Computed values

Compound  Functional  Remark  Reaction energy with each species adsorbed separately [eV]
opening of the surface-bound cyclo[SiSiSi] ring into an adsorbed SiSiSi chain on the (101̄5) face of ruthenium  r2SCAN+rVV10//rev-vdW-DF2  not checked against measurements; an adsorbate's atoms are at most weakly bonded to each other  -1.00